Simulation summary

LaPd2SbP (P4/nmm) was studied in PET-OMat-S (machine-learned potential), where its isotropic shear modulus μ (Hill approximation) equals 32.94 GPa, its polycrystalline Young's modulus (Hill) equals 89.32 GPa, its single-crystal elastic constant C11 equals 146.9 GPa, its single-crystal elastic constant C12 equals 82.53 GPa, its single-crystal elastic constant C13 equals 78.62 GPa and its single-crystal elastic constant C33 equals 157.3 GPa. Sn2Te5 (C2/m) was studied in hybrid DFT (HSE06), where its length of lattice vector a equals 14.69 angstrom, its b-axis lattice constant equals 4.297 angstrom, its unit cell dimension c equals 9.819 angstrom, its mass per unit volume equals 5.668 g/cm³, its avg. NN distance r_NN equals 2.852 angstrom and its angle β between the conventional lattice vectors a and c equals 124.2 degrees. Ta3Si2 (P4/mbm) was studied in DFT (PBEsol), where its single-crystal elastic constant C33 equals 314.4 GPa, its single-crystal elastic constant C44 equals 148.5 GPa, its maximum phonon frequency at Γ (simulation cell) equals 475.9 cm-1, its ν_H equals 0.271, its longitudinal wave speed c_L in a polycrystal equals 5.477 km s⁻¹ and its v_t (polycrystal) equals 3.072 km s⁻¹. Within DFT (r2SCAN), an oxygen-for-fluorine substitution (site 2 of 4) in barium tetrafluorobromate (I-4) (1 in 32) is found to have a net μ_spin per cell of 1 Bohr magnetons and a largest single-site spin moment (m_max) of 0.472 Bohr magnetons. Within DFT (PBEsol), Ta2PtPd4 (C2/m) is found to have a formation energy of -0.53 eV atom⁻¹. A cadmium-for-palladium substitution (next to 12 Pd) in TiPd7 (C2/m) (1 in 28) was studied in r2SCAN+rVV10, where its electronic density of states near the Fermi level (within about 0.4 eV) equals 0.744 states/eV per atom. PdPt7Te12 (Pm) was studied in PET-OMat-S (machine-learned potential), where its isotropic shear modulus μ (Hill approximation) equals 26.27 GPa, its polycrystalline Young's modulus (Hill) equals 66.71 GPa, its maximum phonon frequency at Γ (simulation cell) equals 184.1 cm-1, its enthalpy of mixing ΔH_mix from the R-3m end members Pt2Te3 and Pd2Te3 equals 6.502 meV atom⁻¹, its ν_H equals 0.270 and its longitudinal wave speed c_L in a polycrystal equals 2.898 km s⁻¹. Within DFT (PBEsol), a neutral manganese-site vacancy in beta-manganese dioxide (P42/mnm) (24-atom cell) is found to have an average displacement of first-nearest-neighbor atoms away from the defect site of 0.127 angstrom and a maximum host-atom displacement Δr_max of 0.178 angstrom. Within DFT (PBEsol), Sn substituting for Ti (16-fold site) in Ti4Cu2O (Fd-3m) (1 in 16) is found to have a length of lattice vector a of 11.38 angstrom, an average distance from the dopant site to its 2 nearest neighbors of 2.519 angstrom and a ΔV_atom/V_atom of 2.028 %. Mo2TaNb3Al2C6 (Pm) was studied in DFT (r2SCAN), where its mass per unit volume equals 7.910 g/cm³, its avg. NN distance r_NN equals 2.126 angstrom, its length of lattice vector a equals 5.383 angstrom, its b-axis lattice constant equals 3.107 angstrom, its unit cell dimension c equals 9.922 angstrom and its angle β between the conventional lattice vectors a and c equals 100.4 degrees. ZrTaAlC(10-10) surface (P63mc) (5.5 Å film) was studied in DFT (r2SCAN), where its surface energy equals 2.49 J m⁻². Within hybrid DFT (HSE06), the (11-20) surface of Pd2NiGe4 (R-3m) (3.9 Å film) is found to have a work function of 4.79 eV. wolframite-type indium vanadate was studied in DFT (r2SCAN), where its shortest interatomic distance equals 1.743 angstrom. Within MS0, strontium titanium oxide(10-11) surface (R-3) (17.8 Å film) (remark: doubtful: it includes the strain energy of another functional's geometry) is found to have a surface energy of 0.75 J m⁻². In6N2P3As (P3m1) was studied in vdW-DF3-opt1, where its calculated gap between the highest occupied and lowest unoccupied levels equals 0.000 eV. TaMo10(1 1 0) surface (C2/m) (12.4 Å film) was studied in DFT (PBEsol), where its electronic density of states near the Fermi level (within about 0.2 eV) equals 0.758 states/eV per atom.